Simulation summary

With r2SCAN meta-GGA, we obtain for the (011) surface plane of lanthanum yttrium oxide (LaYO3) (space group Ibca, #73) an E_surf of 1.06 J m-2.

With RPA, on RPBE's structures, we obtain for Zr2CN(10-14) surface (space group R-3m, #166) an E_ads^RPA(CO) of -0.25 eV.

Calculations on ordered AgBTe0.5S1.5 (space group C2, #5) with r2SCAN meta-GGA yield a theoretical density of 5.39 g/cm³, an energy above the lowest-energy combination of other phases of 145 meV/atom and a cohesion energy of 3.84 eV atom⁻¹.

With r²SCANh, we obtain for Y8Sc18GaN27 (space group P3m1) an atomic volume of 12.3 Å3/atom.

With r2SCAN meta-GGA, we obtain for Cu3TlSe3(0001) surface (space group R-3, #148) a work function of 3.88 eV.

Calculations on Sc7NbMo12O48 (space group P1) with r2SCAN meta-GGA yield an E_f of -2.61 eV atom⁻¹.

With HSE06 hybrid DFT, we obtain for LiTmTe2 (space group P-3m1) (remark: 4f levels left out) a computed band gap of 1.61 eV.

With r2SCAN meta-GGA, we obtain for RuGe4 (space group I4/mcm, #140) a rigidity modulus of 27 GPa and a Young's modulus of 74 GPa.

Calculations on Sc2SbS(111) surface (space group Pnma, #62) with r2SCAN meta-GGA yield an oxygen adsorption energy calculated with the r²SCAN functional of -2.745 eV.

Calculations on BiAlB2O6 (space group C2, #5) with HSEsol yield a computed minimum vertical gap between the valence and conduction bands of 5.98 eV, a computed band gap with SOC of 5.25 eV, a theoretical density of 4.27 g/cm³ and an energy above the lowest-energy combination of other phases of 52 meV/atom.

Calculations on a neutral Nb vacancy defect (Vac_Nb) in Ga5Nb2 (space group P4/mbm, #127) with r2SCAN meta-GGA yield a M_tot(with vacancy) − M_tot(pristine) of 0.00 μB.

Calculations on the (10-17) surface of Bi3Te4 (space group R-3m) with DFT-LDA yield a work function of 4.34 eV.